Compound	Functional	d_max(Ir-C) within the adsorbate [Å]
Ir(CH3C(O)CC(CH3)O)(CO)2/Ir(111) adsorption system	rev-vdW-DF2	2.05